formula  case  functional  remark  result
C_Si in ScSi(010) (Sc-terminated, site depth 0.4 Å)  axes c < a < b  rev-vdW-DF2  -  height of C above the clean surface's top atoms -0.87 Å; displacement of C from the lattice site 0.47 Å; distance from C to the nearest Si 2.10 Å; Bader charge of C -2.11 e; largest displacement of a host atom 0.21 Å
Ru(0001) slab with a single C-for-Ru substitution at 4.2 Å depth  carbon relaxes away from the ideal site  rev-vdW-DF2  -  height of C above the clean surface's top atoms -5.04 Å; displacement of C from the lattice site 1.61 Å; distance from C to the nearest Ru 1.98 Å; Bader charge of C -0.67 e; largest displacement of a host atom 0.11 Å
TS for inward diffusion of C at Si-terminated NbSi2(10-12)  carbon coverage 1.0 nm⁻², connecting the most favorable sites on the surface and at most 2.15 Å beneath it  rev-vdW-DF2  -  height of C above the clean surface's top atoms -0.40 Å; distance from C to the nearest Si 1.76 Å; distance from C to the nearest Nb 2.17 Å; Bader charge of C -1.97 e
C occupying a single Al vacancy 2.7 Å below the γ-TiAl(110) surface with Al termination  planes indexed using the cell with four atoms, the carbon atom shifts off its site when relaxed  rev-vdW-DF2  metastable, as a structure with a displaced host atom lies over 1 eV lower  height of C above the clean surface's top atoms -2.68 Å; displacement of C from the lattice site 2.01 Å; distance from C to the nearest Ti 2.04 Å; distance from C to the nearest Al 2.08 Å; Bader charge of C -2.03 e; largest displacement of a host atom 0.14 Å
C in place of one Co atom in the top plane of the ferromagnetic Co(0001) surface  carbon relaxes away from the ideal site  rev-vdW-DF2  -  height of C above the clean surface's top atoms -0.62 Å; displacement of C from the lattice site 1.27 Å; distance from C to the nearest Co 1.84 Å; Bader charge of C -0.75 e; change in the slab's magnetic moment -3.5 μB; largest displacement of a host atom 0.12 Å
one C-for-Si substitution 1.5 Å deep in IrSi(011) with Si termination  indices refer to a cell with b < a < c  rev-vdW-DF2  -  height of C above the clean surface's top atoms -1.60 Å; displacement of C from the lattice site 0.68 Å; distance from C to the nearest Ir 1.98 Å; Bader charge of C -0.46 e; largest displacement of a host atom 0.89 Å
C_Ni in NiAl(110) (Al/Ni-terminated, site depth 4.2 Å)  carbon relaxes away from the ideal site  rev-vdW-DF2  -  height of C above the clean surface's top atoms -3.31 Å; displacement of C from the lattice site 1.22 Å; distance from C to the nearest Ni 1.93 Å; distance from C to the nearest Al 2.00 Å; Bader charge of C -2.30 e; largest displacement of a host atom 0.29 Å
substitutional C atom in the top layer of Mo(100)  carbon relaxes away from the ideal site  rev-vdW-DF2  metastable, as the impurity lies lower away from the site  height of C above the clean surface's top atoms -1.01 Å; displacement of C from the lattice site 1.03 Å; distance from C to the nearest Mo 2.16 Å; Bader charge of C -1.28 e; largest displacement of a host atom 0.45 Å
transition state for C diffusion into Rh(100)  carbon coverage 1.7 nm⁻², connecting the most favorable sites on the surface and at most 2.15 Å beneath it  rev-vdW-DF2  -  height of C above the clean surface's top atoms -0.75 Å; distance from C to the nearest Rh 1.81 Å; Bader charge of C -0.38 e
interstitial carbon just below the niobium (110) surface  1.6 C atoms/nm², lowest-energy site within 2.15 Å below the surface  rev-vdW-DF2  -  height of C above the clean surface's top atoms -0.94 Å; distance from C to the nearest Nb 2.03 Å; Bader charge of C -1.68 e
subsurface interstitial C under the Al/Rh-terminated RhAl(110) surface  1.3 C atoms/nm², most stable site up to 2.15 Å deep  rev-vdW-DF2  -  height of C above the clean surface's top atoms -0.81 Å; distance from C to the nearest Al 1.98 Å; distance from C to the nearest Rh 2.04 Å; Bader charge of C -1.34 e
subsurface carbon occupying an interstitial position in Al-terminated theta-CuAl2(001)  1.4 C atoms/nm², lowest-energy site within 2.15 Å below the surface  rev-vdW-DF2  -  height of C above the clean surface's top atoms -1.26 Å; distance from C to the nearest Al 1.97 Å; distance from C to the nearest Cu 2.16 Å; Bader charge of C -2.85 e
C in place of one Ni atom 4.0 Å below the Ni/Si-terminated NiSi(111) surface  axes b < a < c, C relaxes off the site  rev-vdW-DF2  -  height of C above the clean surface's top atoms -3.77 Å; displacement of C from the lattice site 0.96 Å; distance from C to the nearest Si 1.89 Å; distance from C to the nearest Ni 2.01 Å; Bader charge of C -2.30 e; largest displacement of a host atom 0.60 Å
C in place of one Al atom in the top plane of the Al/Co-terminated CoAl(110) surface  C relaxes off the site  rev-vdW-DF2  a host atom moved far off its site  height of C above the clean surface's top atoms -0.65 Å; displacement of C from the lattice site 0.93 Å; distance from C to the nearest Co 1.77 Å; distance from C to the nearest Al 2.14 Å; Bader charge of C -0.98 e; largest displacement of a host atom 1.43 Å
C replacing one Ni atom at a depth of 0.7 Å in Ni-terminated δ-Ni2Si(100)  shortest axis b, longest axis c, carbon relaxes out of the lattice site  rev-vdW-DF2  -  height of C above the clean surface's top atoms -0.55 Å; displacement of C from the lattice site 0.83 Å; distance from C to the nearest Si 1.89 Å; distance from C to the nearest Ni 1.95 Å; Bader charge of C -1.62 e; largest displacement of a host atom 1.00 Å
C_Si in TiSi(210) (Si/Ti-terminated, site depth 0.7 Å)  axes b < c < a  rev-vdW-DF2  -  height of C above the clean surface's top atoms -1.19 Å; displacement of C from the lattice site 0.57 Å; distance from C to the nearest Si 2.06 Å; distance from C to the nearest Ti 2.21 Å; Bader charge of C -1.77 e; largest displacement of a host atom 0.28 Å
the transition state for diffusion of C into the Si-terminated tetragonal WSi2(112) surface  1.2 C atoms/nm², between its most stable site up to 2.15 Å deep and that 2.15 to 4.3 Å deep  rev-vdW-DF2  the saddle leads to a state with a displaced host atom  height of C above the clean surface's top atoms -2.98 Å; distance from C to the nearest Si 1.83 Å; distance from C to the nearest W 2.26 Å; Bader charge of C -1.96 e
TS for inward diffusion of C at Si-terminated TaSi2(10-12)  carbon coverage 1.0 nm⁻², connecting the most favorable sites on the surface and at most 2.15 Å beneath it  rev-vdW-DF2  -  height of C above the clean surface's top atoms -0.06 Å; distance from C to the nearest Si 1.76 Å; distance from C to the nearest Ta 2.20 Å; Bader charge of C -1.98 e
C-doped ferromagnetic Ni(111) (one Ni site substituted, 4.0 Å below the surface)  carbon relaxes away from the ideal site  rev-vdW-DF2  -  height of C above the clean surface's top atoms -4.91 Å; displacement of C from the lattice site 1.62 Å; distance from C to the nearest Ni 1.81 Å; Bader charge of C -0.59 e; change in the slab's magnetic moment -2.9 μB; largest displacement of a host atom 0.10 Å
Pd(100) slab with a single C-for-Pd substitution at 1.9 Å depth  carbon relaxes away from the ideal site  rev-vdW-DF2  metastable, as a structure with a displaced host atom lies lower  height of C above the clean surface's top atoms 0.26 Å; displacement of C from the lattice site 2.19 Å; distance from C to the nearest Pd 1.96 Å; Bader charge of C -0.25 e; largest displacement of a host atom 0.05 Å
C in place of one Si atom in the top plane of the Si-terminated C54-TiSi2(111) surface  axes a < b < c, C relaxes off the site  rev-vdW-DF2  the clean surface is partly reconstructed  height of C above the clean surface's top atoms -0.70 Å; displacement of C from the lattice site 1.00 Å; distance from C to the nearest Si 1.86 Å; distance from C to the nearest Ti 2.25 Å; Bader charge of C -2.12 e; largest displacement of a host atom 0.31 Å
subsurface interstitial C under the Co/Si-terminated CoSi2(110) surface  1.2 C atoms/nm², most stable site 2.15 to 4.3 Å deep  rev-vdW-DF2  metastable, as a structure with a displaced host atom lies lower  height of C above the clean surface's top atoms -2.70 Å; distance from C to the nearest Si 1.80 Å; distance from C to the nearest Co 1.82 Å; Bader charge of C -1.66 e
single C-for-Si substitution in the surface plane of Ti5Si3(0001) with mixed Si/Ti termination  -  rev-vdW-DF2  -  height of C above the clean surface's top atoms -0.48 Å; displacement of C from the lattice site 0.69 Å; distance from C to the nearest Ti 2.09 Å; Bader charge of C -1.75 e; largest displacement of a host atom 0.52 Å
one C-for-Si substitution 3.0 Å deep in NiSi2(111) with Si termination  carbon relaxes away from the ideal site  rev-vdW-DF2  a whole plane shifted sideways, so it may depend on the slab's size  height of C above the clean surface's top atoms -2.05 Å; displacement of C from the lattice site 1.51 Å; distance from C to the nearest Si 1.91 Å; distance from C to the nearest Ni 1.98 Å; Bader charge of C -1.80 e; largest displacement of a host atom 0.56 Å
interstitial carbon just below the iridium (100) surface  1.7 C atoms/nm², lowest-energy site within 2.15 Å below the surface  rev-vdW-DF2  the real surface reconstructs, unlike this one  height of C above the clean surface's top atoms -0.93 Å; distance from C to the nearest Ir 1.88 Å; Bader charge of C -0.41 e
transition state for C diffusion into W(110)  1.8 C atoms per nm², between the lowest-energy site up to 2.15 Å below the surface and the lowest-energy site 2.15–4.3 Å below it  rev-vdW-DF2  -  height of C above the clean surface's top atoms -2.68 Å; distance from C to the nearest W 1.99 Å; Bader charge of C -1.36 e